DFT results

r²SCAN run on tetragonal Cu₂GeSiAs₄ [I-4, #82] finished: elastic shear modulus = 19.4 GPa, elastic modulus = 53.9 GPa, Poisson's ratio ν = 0.39, theoretical density = 5.26 g/cm3, B = 79.0 GPa, universal elastic anisotropy (AU) = 2.3
r²SCAN run on orthorhombic Pd₄NbTa [Pmmm, #47] finished: magnitude of the Nb quadrupole coupling constant = 26.9 MHz, highest-frequency Nb NQR line = 4.28 MHz
r²SCAN run on trigonal RhMgF₆ [P312, #149] finished: K0 = 71 GPa
r²SCAN run on monoclinic MoMgCa₂O₆ [C2/m, #12] finished: mean Bader atomic volume of calcium = 11.7 Å^3, mean Bader atomic volume of magnesium = 4.4 Å^3, mean Bader atomic volume of molybdenum = 8.2 Å^3, mean Bader atomic volume of oxygen = 13.2 Å^3
r²SCAN run on tetragonal InTl₄F₅ [I4, #79] finished: per-atom electron population of the occupied Tl(6s) states = 1.7, centroid of the occupied Tl 6s PDOS (E_VBM = 0) = -4.55 eV, per-atom electron population of the occupied Tl(6p) states = 0.7, centroid of the occupied Tl 6p PDOS (E_VBM = 0) = -4.34 eV, per-atom electron population of the occupied In(5s) states = 1.2, centroid of the occupied In 5s PDOS (E_VBM = 0) = -2.73 eV
r²SCAN+rVV10 run on monoclinic C₇H₄Ag₃O₅P [P2₁/c, #14] finished: calculated minimum direct band gap = 2.07 eV
r²SCAN+rVV10 run on tetragonal KRbH₂Br₄ [I422, #97] finished: EFG tensor eigenvalue Vzz for Br = 26.5 ×10²¹ V/m², electric field gradient asymmetry η at the bromine nucleus = 0.10, magnitude of the Br quadrupole coupling constant = 198 MHz, highest-frequency Br NQR line = 99.2 MHz
r²SCAN+rVV10 run on triclinic C₄H₉NaO₇ [P-1, #2] finished: nearest-neighbour H–O distance = 0.97 Å, nearest-neighbour H–C distance = 1.09 Å, nearest-neighbour C–O distance = 1.23 Å, nearest-neighbour Na–O distance = 2.34 Å
HSE run on orthorhombic NaB₃H₈ [Pmmn, #59] finished: calculated bandgap energy = 6.12 eV
r²SCAN run on AgInF4 [C2/c] finished: mean Bader atomic volume of silver = 19.5 Å^3, mean Bader atomic volume of indium = 11.6 Å^3, mean Bader atomic volume of fluorine = 13.8 Å^3
r²SCAN run on orthorhombic WCa₂BaN₄ [Pmn2₁, #31] finished: stiffness matrix element C44 = 27.8 GPa, stiffness matrix element C55 = 41.4 GPa, stiffness matrix element C66 = 37.0 GPa
r²SCAN+U run on monoclinic Fe₃O₄F₂ [C2/m, #12] finished: stiffness matrix element C46 = 27.8 GPa